DFT results

- Cd-doped wurtzite ZnO with Cd on 8.33% of cation sites, (0001)-oriented film at -2% biaxial strain, single Zn44Cd4O48 special quasirandom structure, monodomain: DFT (PBEsol) (remark: not checked against measurements; the gap is narrow, which makes responses unsure) elastic constant C11 196 GPa, elastic constant C12 128 GPa, elastic constant C13 118 GPa, elastic constant C33 243 GPa, elastic constant C44 30 GPa